Relaxed structures from a DFT study of these cases:
- a Si vacancy with added H near the interface of Si3N4 on Si(001)
- a Si vacancy near the interface of Si3N4 on Si(001)

They can include metastable forms and reference structures, such as a clean host or a free molecule. Learned potentials proposed many of the starting structures, and made any amorphous part.

A periodic cell (H19N72Si162, net moment 1 μB), relaxed in r2SCAN:
253
Lattice="11.5491 0 0 0 11.5491 0 0.5542 0.4135 28.1478" pbc="T T T"
N 6.873 3.524 0.018
N 11.411 5.027 0.09
Si 6.575 8.946 0.051
N 6.564 10.634 0.114
H 0.129 5.984 0.288
N 4.055 3.925 0.454
N 4.171 0.22 0.568
Si 9.726 0.448 0.801
Si 9.935 4.555 0.983
Si 9.734 8.457 0.973
Si 2.498 3.453 1.144
Si 5.657 3.79 1.21
Si 2.565 11.511 1.239
Si 2.841 7.716 1.327
Si 5.662 11.411 1.411
Si 5.234 7.824 1.552
Si 9.988 2.359 2.217
Si 2.154 5.653 2.34
Si 9.792 6.382 2.381
Si 5.911 5.796 2.509
Si 9.656 10.19 2.489
Si 6.016 1.91 2.574
Si 2.191 9.626 2.58
Si 2.293 1.796 2.702
Si 5.747 9.67 2.932
Si 8.061 2.147 3.724
Si 0.217 6.038 3.694
Si 0.229 2.134 3.781
Si 7.9 6.033 3.776
Si 0.127 9.863 3.775
Si 3.995 5.754 3.888
Si 7.857 9.826 3.967
Si 4.173 1.913 4.053
Si 3.871 9.716 4.225
Si 0.223 4.091 5.103
Si 7.964 4.061 5.119
Si 0.209 7.894 5.144
Si 0.202 0.212 5.189
Si 7.928 0.257 5.228
Si 4.082 3.909 5.299
Si 3.988 7.678 5.323
Si 7.894 7.858 5.259
Si 4.04 0.106 5.495
Si 9.874 4.039 6.508
Si 9.852 0.17 6.595
Si 2.101 4.008 6.561
Si 6.055 4.008 6.561
Si 2.062 7.816 6.62
Si 5.968 7.806 6.612
Si 9.864 7.808 6.565
Si 2.048 0.186 6.688
Si 6.049 0.167 6.686
Si 9.864 2.146 7.915
Si 9.877 9.744 7.915
Si 2.083 2.135 7.99
Si 6.019 2.128 7.984
Si 2.103 5.897 7.969
Si 6.008 5.894 7.975
Si 9.873 5.891 7.969
Si 2.112 9.745 7.967
Si 6.02 9.732 7.97
Si 4.052 2.128 9.302
Si 7.962 2.14 9.308
Si 4.049 5.905 9.308
Si 7.931 5.882 9.327
Si 0.215 9.734 9.343
Si 4.062 9.746 9.296
Si 7.969 9.695 9.287
Si 0.186 2.149 9.359
Si 0.238 5.877 9.379
Si 8.004 11.69 10.523
Si 0.233 0.173 10.618
Si 4.076 11.702 10.589
Si 4.043 4.018 10.723
Si 0.222 7.804 10.728
Si 4.053 7.816 10.684
Si 7.944 7.788 10.691
Si 0.275 4.009 10.826
Si 7.901 4.013 10.773
Si 6.082 11.691 11.811
Si 9.865 11.668 11.95
Si 2.162 0.206 11.962
Si 5.993 7.766 12.022
Si 5.919 3.992 12.134
Si 9.856 4.063 12.105
Si 2.15 7.805 12.102
Si 9.844 7.755 12.091
Si 2.236 3.968 12.244
Si 6.039 9.803 13.169
Si 5.968 1.926 13.308
Si 9.927 2.054 13.266
Si 9.848 9.742 13.313
Si 2.128 9.845 13.291
Si 5.883 5.93 13.533
Si 2.39 1.946 13.567
Si 2.182 5.94 13.598
Si 9.826 5.909 13.615
Si 4.139 10.307 14.414
Si 7.958 2.025 14.492
Si 0.291 1.991 14.617
Si 7.898 9.725 14.61
Si 11.745 9.77 14.685
Si 4.406 1.136 14.946
Si 7.796 5.866 14.914
Si 11.8 5.907 14.997
Si 4.044 6.173 15.055
Si 4.053 8.47 15.833
Si 7.942 11.71 15.848
Si 11.585 11.696 16.016
Si 7.814 3.748 16.06
Si 11.751 3.765 16.118
Si 7.746 7.912 16.132
Si 11.815 7.982 16.232
H 3.079 0.682 16.818
Si 6.063 0.353 17.184
H 9.604 9.812 17.156
Si 9.67 0.685 17.325
Si 9.77 3.161 17.278
Si 9.713 8.32 17.306
Si 5.806 8.662 17.323
Si 2.319 8.741 17.357
Si 1.817 0.27 17.484
Si 3.915 4.263 17.469
Si 6.112 3.256 17.665
Si 1.752 3.255 17.849
N 5.792 10.345 17.902
N 2.077 10.277 18.284
N 6.282 1.574 18.422
N 2.736 7.457 18.494
N 1.415 1.61 18.572
N 5.564 7.61 18.713
N 9.784 4.004 18.882
H 11.551 7.205 18.894
H 5.622 10.38 18.904
N 6.675 4.362 18.956
N 1.26 4.536 18.986
H 6.424 7.212 19.077
N 4.001 5.091 19.286
Si 4.148 6.915 19.348
Si 1.33 7.359 19.509
N 11.096 9.903 19.47
Si 9.873 11.158 19.455
Si 9.787 8.715 19.619
Si 8.225 4.076 19.687
Si 11.276 4.247 19.796
Si 1.207 10.165 19.81
Si 0.66 1.347 20.142
N 8.709 10.06 20.14
Si 6.417 1.675 20.191
Si 5.392 4.288 20.159
Si 2.405 4.911 20.259
N 10.566 0.832 20.378
N 1.631 8.743 20.534
H 9.941 1.6 20.603
N 7.813 2.618 20.623
N 5.098 2.699 20.669
N 0.444 2.924 20.699
N 1.724 6.358 20.794
H 3.967 10.245 20.879
N 1.532 11.529 20.863
N 9.266 7.752 20.993
H 6.11 8.675 21.038
N 8.377 5.046 21.113
N 4.131 7.14 21.128
N 10.933 5.084 21.301
N 5.973 0.548 21.475
Si 2.562 7.735 21.513
N 5.751 5.116 21.615
H 6.517 5.777 21.569
Si 8.33 9.209 21.611
Si 9.577 6.156 21.702
N 3.089 4.381 21.765
N 6.598 9.204 21.759
N 3.972 10.394 21.889
Si 8.282 3.583 22.012
Si 4.88 1.789 22.135
Si 11.226 3.511 22.083
Si 4.271 5.705 22.197
Si 2.634 11.474 22.242
N 3.165 1.578 22.345
Si 5.688 10.569 22.296
N 9.768 2.785 22.405
H 11.589 8.779 22.496
Si 2.498 3.108 22.815
H 11.026 11.568 22.802
N 11.31 7.974 23.046
N 2.423 8.076 23.104
N 0.821 3.054 23.229
N 8.959 9.533 23.238
N 9.292 6.418 23.433
N 7.971 3.807 23.726
N 5.443 2.024 23.793
Si 9.822 8.084 23.837
N 2.106 10.837 23.82
N 10.897 11.517 23.814
N 8.223 0.939 23.854
Si 9.093 2.414 23.924
N 4.224 5.946 23.896
Si 1.11 7.43 23.925
N 6.05 10.823 23.998
N 1.365 5.785 24.078
H 4.45 7.92 24.232
Si 9.233 11.075 24.178
N 3.098 3.532 24.341
Si 2.679 9.243 24.318
Si 6.59 0.878 24.44
H 0.605 5.273 24.519
Si 8.391 5.326 24.489
Si 2.831 5.199 24.738
N 4.313 8.817 24.686
Si 11.985 2.739 24.85
Si 0.802 11.535 24.781
N 7.044 6.304 24.882
Si 5.499 5.641 25.01
N 10.277 2.509 25.081
Si 4.472 2.791 25.051
N 1.415 8.427 25.32
Si 5.567 9.765 25.288
N 1.3 1.482 25.534
N 10.109 8.394 25.557
N 5.243 4.135 25.772
N 11.952 4.083 25.904
N 8.816 10.832 25.853
N 9.123 4.889 26.014
N 6.585 1.009 26.182
N 11.898 10.706 26.151
N 3.933 1.729 26.302
Si 10.311 3.725 26.258
N 6.991 8.836 26.279
Si 11.676 9.028 26.266
Si 6.77 7.075 26.444
Si 8.829 9.221 26.357
N 2.822 5.326 26.476
N 4.752 10.579 26.513
N 5.193 6.514 26.56
Si 2.317 1.71 26.941
Si 5.046 0.633 26.996
H 4.056 10.033 27.004
Si 8.012 11.934 27.029
Si 4.452 5.052 27.063
Si 1.426 4.57 27.161
H 10.263 3.253 27.638
Si 8.593 5.084 27.686
N 7.794 6.58 27.686
Si 12.012 11.067 27.831
N 9.05 1.318 27.899
N 2.07 3.176 27.935
H 3.016 8.317 28.043
N 11.621 9.234 28.03
N 2.053 11.875 27.993
H 7.772 2.972 28.115
H 8.382 7.311 28.077
N 8.857 8.996 28.066

A periodic cell (H19N72Si162, charge -1, net moment 2 μB), relaxed in r2SCAN:
253
Lattice="11.5491 0 0 0 11.5491 0 0.5542 0.4135 28.1478" pbc="T T T"
N 6.867 3.534 0.025
Si 6.568 8.952 0.041
N 11.408 5.031 0.086
N 6.567 10.64 0.125
H 0.119 5.994 0.268
N 4.042 3.937 0.459
N 4.165 0.228 0.574
Si 9.721 0.461 0.792
Si 9.93 4.566 0.977
Si 9.723 8.469 0.968
Si 2.485 3.464 1.139
Si 5.644 3.804 1.208
Si 2.556 11.525 1.238
Si 2.822 7.736 1.321
Si 5.655 11.42 1.412
Si 5.217 7.842 1.544
Si 9.974 2.378 2.211
Si 2.134 5.674 2.333
Si 9.776 6.399 2.371
Si 5.889 5.815 2.5
Si 9.637 10.212 2.475
Si 5.998 1.927 2.574
Si 2.173 9.646 2.575
Si 2.274 1.816 2.702
Si 5.723 9.686 2.929
Si 8.042 2.18 3.719
Si 0.195 6.071 3.688
Si 0.208 2.167 3.781
Si 7.877 6.063 3.761
Si 0.107 9.9 3.758
Si 3.972 5.785 3.881
Si 7.832 9.863 3.948
Si 4.152 1.946 4.053
Si 3.847 9.748 4.22
Si 0.191 4.131 5.103
Si 7.937 4.099 5.112
Si 0.179 7.94 5.125
Si 0.174 0.244 5.182
Si 7.899 0.289 5.216
Si 7.858 7.898 5.23
Si 4.053 3.945 5.299
Si 3.956 7.713 5.314
Si 4.011 0.139 5.49
Si 9.838 4.092 6.511
Si 9.822 7.872 6.527
Si 9.819 0.208 6.583
Si 2.068 4.055 6.56
Si 6.028 4.056 6.557
Si 2.025 7.864 6.605
Si 5.939 7.855 6.593
Si 2.017 0.223 6.681
Si 6.021 0.207 6.677
Si 9.826 2.182 7.901
Si 9.827 5.983 7.937
Si 9.819 9.786 7.905
Si 2.045 2.176 7.978
Si 5.989 2.17 7.972
Si 2.058 5.956 7.96
Si 5.976 5.955 7.96
Si 2.069 9.787 7.962
Si 5.981 9.775 7.963
Si 4.016 2.182 9.282
Si 7.928 2.184 9.3
Si 11.694 2.184 9.344
Si 4.013 5.989 9.286
Si 7.9 5.99 9.31
Si 4.023 9.797 9.287
Si 7.916 9.755 9.298
Si 11.705 9.765 9.321
Si 11.722 5.966 9.351
Si 7.936 0.194 10.548
Si 4.026 0.209 10.571
Si 11.707 0.193 10.591
Si 4.012 4.096 10.669
Si 7.908 4.103 10.7
Si 4.018 7.885 10.698
Si 7.879 7.871 10.735
Si 11.733 7.868 10.747
Si 11.736 4.085 10.754
Si 6 0.225 11.839
Si 2.093 0.225 11.912
Si 5.939 4.156 12.01
Si 9.81 11.69 11.96
Si 2.143 4.129 12.11
Si 9.812 4.082 12.102
Si 9.8 7.796 12.108
Si 2.125 7.901 12.126
Si 5.922 7.904 12.099
Si 5.968 2.139 13.168
Si 2.068 2.11 13.273
Si 9.799 2.066 13.284
Si 9.795 9.773 13.345
Si 5.943 9.957 13.3
Si 2.107 9.937 13.355
Si 5.871 5.99 13.526
Si 9.808 5.924 13.607
Si 2.168 6.006 13.582
H 4.734 2.084 14.002
Si 7.837 2.014 14.536
Si 11.732 2.022 14.606
Si 4.041 10.376 14.644
Si 7.856 9.758 14.665
Si 11.71 9.791 14.701
Si 7.79 5.846 14.906
Si 11.791 5.919 14.982
Si 4.038 6.058 15.066
Si 4.115 8.417 15.894
Si 7.824 11.713 15.942
Si 11.641 11.714 16.026
Si 7.828 3.734 16.087
Si 11.761 3.781 16.122
Si 7.758 7.872 16.124
Si 11.847 7.98 16.23
Si 3.989 0.666 16.308
Si 3.978 3.139 16.633
H 9.611 9.784 17.143
Si 9.679 0.681 17.288
Si 9.794 3.162 17.265
Si 9.735 8.291 17.286
Si 5.883 8.528 17.438
Si 2.369 8.678 17.386
Si 6.019 11.673 17.453
Si 1.965 11.76 17.455
Si 6.173 3.091 17.69
Si 1.815 3.177 17.795
N 6.069 10.094 18.215
N 2.09 10.213 18.288
N 6.421 1.459 18.536
N 2.769 7.415 18.529
N 1.487 1.548 18.551
H 6.329 6.574 18.649
N 5.645 7.327 18.679
N 9.803 3.976 18.879
N 6.657 4.278 18.95
H 11.587 7.147 18.888
H 6.815 10.049 18.92
N 1.348 4.451 18.962
N 4.027 5.068 19.434
Si 4.179 6.799 19.373
Si 9.891 11.143 19.419
Si 1.359 7.306 19.524
N 11.104 9.881 19.46
Si 9.802 8.694 19.599
Si 8.231 4.04 19.686
Si 11.331 4.209 19.766
Si 1.22 10.119 19.808
Si 0.697 1.308 20.113
N 8.707 10.043 20.106
Si 5.373 4.258 20.176
Si 6.463 1.646 20.264
Si 2.484 4.861 20.252
N 10.589 0.808 20.35
H 9.973 1.591 20.544
N 1.614 8.697 20.554
N 7.84 2.611 20.668
N 5.122 2.66 20.703
N 0.458 2.881 20.685
N 1.759 6.303 20.801
H 4.004 10.221 20.883
N 1.551 11.492 20.856
N 9.3 7.748 20.989
N 8.395 5.045 21.094
H 6.113 8.623 21.076
N 4.167 7.154 21.165
N 10.96 5.058 21.271
N 6.012 0.533 21.546
Si 2.585 7.696 21.518
H 6.521 5.76 21.576
Si 8.343 9.194 21.595
N 5.788 5.066 21.658
Si 9.604 6.14 21.678
N 3.095 4.349 21.811
N 6.617 9.185 21.762
N 3.99 10.378 21.893
Si 8.294 3.601 22.022
Si 11.246 3.49 22.063
Si 4.886 1.769 22.16
Si 4.296 5.683 22.194
Si 2.648 11.45 22.237
Si 5.702 10.546 22.308
N 3.171 1.551 22.372
N 9.781 2.802 22.424
H 11.602 8.733 22.45
Si 2.507 3.087 22.836
H 11.03 11.565 22.801
N 11.316 7.966 23.048
N 2.423 8.061 23.109
N 0.824 3.032 23.229
N 8.97 9.534 23.227
N 9.297 6.41 23.42
N 7.977 3.809 23.737
N 5.443 2.019 23.82
Si 9.825 8.08 23.823
N 2.109 10.822 23.822
N 10.9 11.518 23.812
N 8.226 0.938 23.864
Si 9.097 2.416 23.928
N 4.23 5.933 23.905
Si 1.112 7.417 23.925
N 6.056 10.805 24.017
N 1.364 5.774 24.082
H 4.447 7.91 24.245
Si 9.236 11.075 24.173
Si 2.676 9.228 24.315
Si 6.59 0.868 24.443
N 3.089 3.516 24.374
H 0.603 5.258 24.512
Si 8.398 5.328 24.485
Si 2.834 5.191 24.733
N 4.307 8.807 24.702
Si 11.981 2.731 24.847
Si 0.808 11.528 24.774
N 7.049 6.302 24.891
Si 5.503 5.634 25.011
N 10.274 2.498 25.097
Si 4.474 2.788 25.067
N 1.412 8.414 25.326
Si 5.56 9.757 25.298
N 1.297 1.476 25.537
N 10.104 8.389 25.552
N 5.246 4.133 25.789
N 11.95 4.077 25.903
N 8.819 10.831 25.855
N 9.127 4.893 26.019
N 11.899 10.702 26.147
N 6.583 1.001 26.189
N 3.932 1.725 26.315
Si 10.311 3.724 26.259
N 6.988 8.836 26.288
Si 11.673 9.024 26.26
Si 6.77 7.072 26.447
Si 8.828 9.219 26.352
N 2.819 5.332 26.477
N 4.754 10.57 26.534
N 5.195 6.516 26.565
Si 2.313 1.713 26.938
Si 5.043 0.628 27.001
H 4.034 10.036 27.002
Si 8.011 11.935 27.027
Si 4.446 5.059 27.063
Si 1.423 4.574 27.153
H 10.269 3.269 27.647
Si 8.591 5.088 27.684
N 7.79 6.583 27.695
Si 12.007 11.07 27.823
N 9.043 1.33 27.894
N 2.063 3.18 27.934
H 2.997 8.338 28.038
N 11.613 9.239 28.029
N 2.046 11.88 27.996
H 7.76 2.979 28.118
H 8.383 7.315 28.078
N 8.85 8.999 28.063

A periodic cell (H19N72Si162, charge -1), relaxed in r2SCAN:
253
Lattice="11.5491 0 0 0 11.5491 0 0.5542 0.4135 28.1478" pbc="T T T"
N 6.866 3.531 0.028
Si 6.571 8.95 0.045
N 11.407 5.028 0.089
N 6.566 10.638 0.125
H 0.117 5.989 0.277
N 4.043 3.933 0.462
N 4.164 0.223 0.574
Si 9.721 0.458 0.799
Si 9.93 4.558 0.983
Si 9.726 8.466 0.971
Si 2.485 3.461 1.145
Si 5.645 3.798 1.214
Si 2.555 11.52 1.24
Si 2.82 7.727 1.323
Si 5.653 11.415 1.414
Si 5.215 7.834 1.543
Si 9.971 2.369 2.221
Si 2.131 5.665 2.339
Si 9.775 6.391 2.376
Si 5.886 5.808 2.505
Si 9.636 10.204 2.481
Si 5.995 1.919 2.579
Si 2.168 9.638 2.575
Si 2.27 1.808 2.706
Si 5.717 9.678 2.929
Si 8.037 2.165 3.727
Si 0.192 6.055 3.697
Si 0.204 2.151 3.792
Si 7.874 6.05 3.765
Si 0.103 9.883 3.766
Si 3.969 5.772 3.886
Si 7.826 9.849 3.948
Si 4.147 1.932 4.058
Si 3.842 9.734 4.222
Si 0.182 4.114 5.113
Si 7.928 4.084 5.118
Si 0.174 7.922 5.136
Si 0.166 0.224 5.192
Si 7.891 0.27 5.222
Si 7.85 7.885 5.232
Si 4.047 3.93 5.304
Si 3.95 7.699 5.319
Si 4.005 0.122 5.495
Si 9.825 4.071 6.519
Si 9.809 7.851 6.532
Si 9.807 0.181 6.593
Si 2.062 4.035 6.567
Si 6.02 4.034 6.565
Si 2.024 7.844 6.616
Si 5.932 7.836 6.598
Si 2.011 0.202 6.689
Si 6.013 0.187 6.685
Si 9.801 2.156 7.905
Si 9.799 5.964 7.943
Si 9.803 9.755 7.922
Si 5.976 2.148 7.982
Si 2.036 2.154 7.984
Si 2.056 5.933 7.97
Si 5.968 5.935 7.966
Si 2.069 9.766 7.975
Si 5.975 9.753 7.971
Si 4.004 2.154 9.294
Si 7.91 2.15 9.316
Si 11.673 2.158 9.332
Si 7.876 5.945 9.335
Si 4.013 5.951 9.3
Si 11.702 5.953 9.336
Si 7.898 9.73 9.32
Si 11.7 9.741 9.329
Si 4.024 9.781 9.305
Si 4.043 0.188 10.597
Si 7.898 0.166 10.574
Si 11.688 0.17 10.588
Si 4.013 4.06 10.692
Si 7.845 4.054 10.735
Si 11.681 4.074 10.719
Si 7.865 7.832 10.748
Si 4.019 7.854 10.7
Si 11.726 7.839 10.757
Si 2.077 0.201 11.89
Si 5.992 0.27 11.913
Si 2.079 4.107 12.043
Si 9.791 11.678 11.957
Si 5.901 3.967 12.1
Si 9.777 4.059 12.093
Si 9.791 7.782 12.116
Si 2.131 7.877 12.133
Si 5.908 7.851 12.12
Si 2.019 2.108 13.234
Si 9.768 2.053 13.286
Si 9.791 9.765 13.347
Si 2.102 9.92 13.349
Si 5.956 9.924 13.281
Si 5.715 2.026 13.431
Si 5.892 5.882 13.508
Si 2.121 5.943 13.562
Si 9.792 5.905 13.6
H 3.239 2.12 14.087
Si 7.78 2 14.476
Si 11.693 2.019 14.587
Si 4.054 10.31 14.618
Si 7.856 9.752 14.672
Si 11.71 9.788 14.701
Si 7.791 5.826 14.92
Si 4.029 5.919 15.004
Si 11.766 5.916 14.984
Si 4.112 8.337 15.909
Si 7.858 11.731 15.922
Si 11.663 11.721 16.017
Si 7.855 3.701 16.06
Si 11.751 3.778 16.107
Si 7.763 7.865 16.126
Si 4.042 0.731 16.218
Si 11.842 7.981 16.231
Si 3.995 3.258 16.684
H 9.608 9.782 17.143
Si 9.702 0.677 17.284
Si 9.804 3.154 17.272
Si 9.736 8.291 17.294
Si 5.89 8.534 17.432
Si 2.368 8.68 17.382
Si 6.043 11.715 17.412
Si 2.007 11.803 17.423
Si 6.218 3.134 17.687
Si 1.8 3.225 17.79
N 6.041 10.126 18.171
N 2.124 10.244 18.256
N 6.412 1.496 18.521
N 1.526 1.587 18.536
N 2.778 7.425 18.532
H 6.369 6.639 18.722
N 5.654 7.362 18.702
N 9.812 3.989 18.88
H 11.594 7.169 18.899
H 6.766 10.084 18.897
N 6.673 4.309 18.956
N 1.345 4.49 18.962
N 4.033 5.087 19.437
Si 4.189 6.819 19.385
N 11.133 9.889 19.444
Si 9.918 11.151 19.41
Si 1.368 7.326 19.529
Si 9.827 8.704 19.602
Si 8.244 4.058 19.69
Si 11.334 4.229 19.769
Si 1.251 10.142 19.786
Si 0.725 1.332 20.098
N 8.739 10.056 20.109
Si 5.383 4.278 20.18
N 10.621 0.823 20.331
Si 6.466 1.665 20.255
Si 2.487 4.884 20.258
H 10.001 1.603 20.523
N 1.644 8.724 20.543
N 7.848 2.624 20.662
N 5.128 2.679 20.7
N 0.476 2.901 20.679
N 1.764 6.327 20.809
N 1.58 11.513 20.834
H 4.017 10.239 20.878
N 9.314 7.757 20.99
N 8.406 5.055 21.1
H 6.132 8.646 21.058
N 4.175 7.166 21.174
N 10.968 5.068 21.278
N 6.018 0.548 21.536
Si 2.596 7.719 21.52
H 6.53 5.773 21.591
Si 8.36 9.207 21.593
N 5.793 5.081 21.663
Si 9.613 6.151 21.686
N 6.633 9.203 21.75
N 3.1 4.364 21.812
N 4.002 10.389 21.889
Si 8.306 3.606 22.021
Si 11.256 3.495 22.061
Si 4.896 1.783 22.159
Si 4.301 5.695 22.202
Si 2.66 11.462 22.232
Si 5.714 10.559 22.303
N 3.181 1.564 22.369
N 9.791 2.802 22.418
H 11.606 8.754 22.469
Si 2.515 3.098 22.836
H 11.033 11.572 22.801
N 11.321 7.973 23.049
N 2.427 8.075 23.11
N 0.832 3.038 23.227
N 8.978 9.54 23.229
N 9.305 6.417 23.425
N 7.989 3.812 23.735
N 5.45 2.026 23.82
Si 9.831 8.086 23.828
N 2.114 10.832 23.816
N 10.905 11.523 23.813
N 8.233 0.943 23.865
Si 9.107 2.418 23.926
N 4.234 5.941 23.911
Si 1.118 7.426 23.926
N 6.064 10.813 24.013
N 1.371 5.783 24.085
H 4.452 7.916 24.241
Si 9.241 11.079 24.177
Si 2.682 9.239 24.317
Si 6.597 0.875 24.445
N 3.095 3.524 24.374
H 0.608 5.268 24.515
Si 8.405 5.331 24.489
Si 2.838 5.198 24.739
N 4.314 8.813 24.698
Si 11.99 2.737 24.846
Si 0.813 11.534 24.774
N 7.054 6.303 24.893
Si 5.507 5.637 25.017
N 10.283 2.503 25.094
Si 4.478 2.792 25.069
N 1.418 8.424 25.326
Si 5.568 9.762 25.295
N 1.304 1.481 25.536
N 10.11 8.395 25.555
N 5.25 4.136 25.792
N 11.956 4.083 25.902
N 8.822 10.834 25.856
N 9.13 4.891 26.022
N 11.903 10.708 26.147
N 6.586 1.004 26.19
N 3.936 1.728 26.315
Si 10.318 3.725 26.26
N 6.993 8.837 26.286
Si 11.677 9.03 26.262
Si 6.776 7.074 26.45
Si 8.831 9.222 26.355
N 2.823 5.335 26.482
N 4.757 10.573 26.528
N 5.2 6.517 26.57
Si 2.317 1.714 26.94
Si 5.046 0.63 27.002
H 4.044 10.035 27.001
Si 8.013 11.936 27.031
Si 4.45 5.06 27.069
Si 1.426 4.575 27.157
H 10.28 3.264 27.646
Si 8.592 5.085 27.689
N 7.796 6.583 27.696
Si 12.008 11.073 27.825
N 9.045 1.33 27.897
N 2.065 3.18 27.935
H 2.994 8.325 28.04
N 11.614 9.242 28.029
N 2.047 11.881 27.995
H 7.76 2.977 28.12
H 8.389 7.313 28.081
N 8.853 8.999 28.065
